DFT results

Task: estimate the HSE06-D3(BJ)//r2SCAN+rVV10 result for the reaction [C2H3O2]* + Ru(C6H6)(chd) → [C2H3O2]Ru(C6H6)* + chd (Ru(C6H6)(chd) = (benzene)(1,3-cyclohexadiene)ruthenium) at a full inhibitor layer of acetic acid (bound by AcOH + OH* → C2H3O2* + H2O; 3.4 per nm²) on amorphous SiO2 with 4.1 OH per nm² (1.45 nm² cell) (remark: not checked against measurements; from a constrained structure, not a true saddle; one patch of a glass that a learned potential made; the products lie above the transition state; the slab has a lower form).
Answer: transition-state energy relative to the separated reactants 2.43 eV

Task: estimate the HSE06 on r2SCAN geometries result for a Ga atom (neighbours O at 1.84, 1.86 and 1.91 Å; H at 1.61 Å; nearest metal Ga at 2.86 Å; 1.55 Å from the defect) at an O vacancy holding one H (charge 0; as H on metal; the missing O was bonded to 2 Ga and 1 Zn; nearest metals Ga at 1.6 Å, Ga at 2.0 Å, Zn at 2.2 Å, Ga at 3.3 Å and Ga at 3.5 Å) in gallium zinc oxide (amorphous, 1 Ga per 1 Zn) (remark: not checked against measurements; a learned potential made the glass; it may ionize in a larger cell; this method's Ga and In couplings were 30 to 70% too small in two measured radicals; the isotropic part lacks core polarization; this form is never the stable one in HSE06).
Answer: Fermi contact term of the ⁶⁹Ga nucleus -102 MHz, ⁶⁹Ga hyperfine tensor principal component with the smallest absolute value -86.0 MHz, gallium-69 principal hyperfine parameter A of intermediate magnitude -107 MHz and ⁶⁹Ga hyperfine tensor eigenvalue of greatest magnitude -112 MHz

Q: What does r2SCAN ΔSCF on HSE06 geometries give for a Si atom (bonded to 1 H at 1.47 Å and 3 N at 1.76 to 1.79 Å; 2.4 Å into the amorphous Si3N4 from the interface) in a stack of SiO2/Si3N4 (model 2) (remark: atoms' shifts narrowly missed their lab check; one small model of the interface; the frozen core made Si's shifts 12% too large in test molecules)?
A: The Si 2p binding energy shift relative to the average inside the amorphous Si3N4 is 0.30 eV.

Q: What does r2SCAN-D4//ωB97X-D3(BJ) give for the gas-phase reaction HN(CH3)2 + Si(CH3)(OSiH3)3 → CH4 + Si(OSiH3)3(N(CH3)2) (second reactant: a molecular model of a methyl; surface modeled: a low-k organosilicate) (remark: not checked against measurements)?
A: The enthalpy of reaction at 298 K is -67.5 kJ mol⁻¹.

Task: estimate the r2SCAN+rVV10 result for a Ta_i center in indium monoarsenide.
Answer: Q_Bader(Ta), q = +4 1.35 e and Q_Bader(Ta), q = +3 1.25 e

Q: What does ωB97M-V//ωB97X-D3(BJ) give for the gas-phase dissociative electron attachment e⁻ + AlEtCl2 → AlCl2⁻ + C2H5 (remark: not checked against measurements)?
A: The minimum energy thermochemically required for the reaction at 0 K is 0.99 eV.

Task: estimate the HSE06 ΔSCF on r2SCAN geometries result for an In atom (neighbours O at 2.02, 2.10, 2.16, 2.17 and 2.22 Å; nearest metal Ga at 2.92 Å; 2.42 Å from the defect) at an O vacancy (charge +2; the missing O was bonded to 3 In and 1 Ga; nearest metals Ga at 2.1 Å, In at 2.3 Å, In at 2.4 Å, In at 2.5 Å and Zn at 3.1 Å) in amorphous InGaZnO4 (remark: not checked against measurements; a learned potential made the glass; includes a lasting rearrangement of the glass; without the cell's charged background, about 0.2 eV higher per unit of positive charge).
Answer: ΔBE(In 3d) relative to the In mean in the defect-free film 0.42 eV

Task: estimate the PBEsol ΔSCF on HSE06 geometries result for a Si atom (bonded to 4 O at 1.60 to 1.63 Å; 3.0 Å from the defect's centre; 5.7 Å into the amorphous SiO2 from the interface) at a Si dangling bond (backed by three O) (charge 0; spin moment 1 μB; 3.3 Å into the amorphous SiO2 from the interface) in a stack of SiO2/Si(001) (model 4) (remark: atoms' shifts narrowly missed their lab check; one small model of the interface; the mean of any spin-split line; the frozen core made Si's shifts 12% too large in test molecules; includes this model's interface dipole).
Answer: Si 2p core-level shift relative to the mean binding energy inside defect-free Si 3.51 eV

Q: What does r2SCAN+rVV10 give for AsH3 adsorbed on the fluorinated α-Al2O3(0001) surface with a bridging F density of 15.3 nm⁻² (coverage 0.73 per nm², intact)?
A: The nearest nonbonded approach of adsorbate As to surface F is 3.20 angstrom and the largest As-H bond length change upon adsorption is -0.001 angstrom.

Task: estimate the r2SCAN+rVV10 result for RuCp2 adsorbed on bare Al(111) (coverage 0.91 per nm², intact).
Answer: E_def(surface) 0.00 eV, energy cost of distorting the adsorbate from its free geometry to its adsorbed geometry 0.00 eV, interaction energy between the deformed adsorbate and the deformed surface -0.52 eV and change in nonlocal dispersion energy on adsorption -0.34 eV

Q: What does optB86b-vdW on r2SCAN geometries give for Cr on Sc's site in Al3Sc (space group Pm-3m) (rich limits set by the pure elements or spontaneous vacancies, ignoring other compounds) (remark: not checked against measurements)?
A: The solution energy of Cr under Al-rich conditions, relative to bulk Cr is 0.39 eV and the solution energy of Cr under Sc-rich conditions, relative to bulk Cr is 2.31 eV.

Task: estimate the scalar-relativistic r2SCAN result for an isolated pair of neutral Mg and Mo atoms (lowest electronic state found, classical scattering by the repulsive part of the potential, by centre-of-mass energy) (remark: not checked against measurements).
Answer: momentum-transfer cross section at 100 eV 3.68 Å², momentum-transfer cross section at 300 eV 2.08 Å², momentum-transfer cross section at 1000 eV 1.00 Å² and momentum-transfer cross section at 3000 eV 0.474 Å²